First-principles data

| crystal | symmetry | case | functional | remark | result |
|---|---|---|---|---|---|
| RbAmCO5 | P63/mmc | W_Am defect, sublattice concentration 1/6 | PBEsol | doubtful | ΔE_sub 4.39 eV |
| PdFeOTe | P4/nmm | (100) surface, 5.8 Å film | rMS-RPBEl | - | vacuum work function 4.22 eV |
| LaAuN | P4/nmm | (100) surface, 3.6 Å film | PBEsol | - | γ_surf 1.11 J m-2 |
| MgWPd6 | P4/mmm | neutral Mg_W defect, 32-atom supercell, elemental reference states | PBEsol | - | defect formation energy -1.78 eV |
| La8Ge5Sb | I-4 | neutral V_La defect (9-fold site), 28-atom supercell, elemental reference states | vdW-DF2 | doubtful: it includes the strain energy of another functional's geometry | defect formation energy 1.58 eV |
| Rb2Li2Zn2TeS3 | C2 | - | MACE-MPA-0 (machine-learned potential) | - | V/N 25.1 Å^3/atom |
| SrTe | P63/mmc | (10-10) slab, 4.0 Å thick layer | r2SCAN | - | ionization energy 4.74 eV |
| HfTa4C5 | I4/mmm | (001) slab, 11.2 Å thick layer | PBEsol | - | density of states within about 0.2 eV of the Fermi energy 0.455 states/eV per atom |